compound; space group; case; functional; remark; result
trigonal InAl3N2P2; P3m1, No. 156; Ga-for-Al substitution (site 2 of 3), substitution level 1/12; DFT-HSE06; -; D(E) averaged from about 0.4 eV below to about 0.4 eV above E_F 0.062 states/eV per atom
monoclinic Mo7Ag; C2/m, No. 12; neutral Mo vacancy defect (site 2 of 4), 32-atom supercell; DFT-PBEsol; -; D(E) averaged from about 0.4 eV below to about 0.4 eV above E_F 0.763 states/eV per atom
TlCdSbBr6; P312; (11-20) surface, 7.1 Å film; HLE16; -; E_vac − E_VBM 8.4 eV
rhombohedral Zr2VFe3; R-3m, No. 166; Ta-for-Zr substitution, substitution level 1/8; r2SCAN+rVV10; doubtful; "D(E) averaged from about 0.4 eV below to about 0.4 eV above E_F 0.795 states/eV per atom; near-E_F spin polarization 20.24 %; total magnetization of the cell 16.39 μ_B; maximum atom-resolved spin moment 2.451 μ_B"
Cd3HgSe3Te; P3m1; neutral Se-on-Te antisite, 32-atom cell; B3LYP; -; "computed maximum bandgap in the neighbourhood of the Fermi energy 0.797 eV; computed HOMO-LUMO energy gap ΔE_HL 0.797 eV"
triclinic Cd7SnS2Se6; P1, No. 1; neutral Se on the S site (next to 6 Cd), 32-atom supercell; DFT-PBEsol; -; D(E) averaged from about 0.4 eV below to about 0.4 eV above E_F 0.136 states/eV per atom
cotunnite HfO2; -; Au-for-Hf substitution, substitution level 1/8; DFT-r2SCAN; -; "a-axis length 5.648 angstrom; unit cell dimension b 3.350 angstrom; unit-cell parameter c 6.437 angstrom; mean dopant–neighbour distance over the 9 closest atoms 2.392 angstrom; change in average atomic volume 2.355 %"
Ga3Al2P5; C2; (100) surface, 12.9 Å film; DFT-r2SCAN; -; specific surface energy 1.5 J/m²
orthorhombic Mn4PdNi5; Pmmm, No. 47; -; DFT (LDA); -; "D(E) averaged from about 0.4 eV below to about 0.4 eV above E_F 1.130 states/eV per atom; near-E_F spin polarization 4.90 %; maximum atom-resolved spin moment 3.312 μ_B"
Hf3ZrSeTe7; -; Ta-for-Hf substitution (site 1 of 3) in a sheet, substitution level 1/12; DFT-PBEsol; -; work function Φ 4.9 eV
Pd2Bi; P-62m; Ni substituting for Pd (13-fold site), 1 in 18; SG4; -; D(E) averaged from about 0.4 eV below to about 0.4 eV above E_F 0.511 states/eV per atom
KNa2VO4; -; (100)-oriented film, thickness: approx. 14 Å, indexing: ordered cell; DFT-PBEsol; -; electron affinity χ 2.7 eV
orthorhombic LaCo2AsN; Cmcm, No. 63; -; DFT-HSE06; -; maximum atom-resolved spin moment 1.860 μ_B
D019 WCo3; -; In-for-W substitution, substitution level 1/6; DFT-r2SCAN; -; "D(E) averaged from about 0.4 eV below to about 0.4 eV above E_F 0.733 states/eV per atom; near-E_F spin polarization -29.13 %; total magnetization of the cell 8.831 μ_B; maximum atom-resolved spin moment 0.706 μ_B"
rhombohedral Au2In2SnBi; R3m, No. 160; neutral Sn on the Bi site, 24-atom supercell; rSCAN; -; D(E) averaged from about 0.4 eV below to about 0.4 eV above E_F 0.369 states/eV per atom
(1 1 0) cubic YbPdBi surface; F-43m, No. 216; film 7.0 angstroms in thickness; BLYP; -; D(E) averaged from about 0.2 eV below to about 0.2 eV above E_F 0.808 states/eV per atom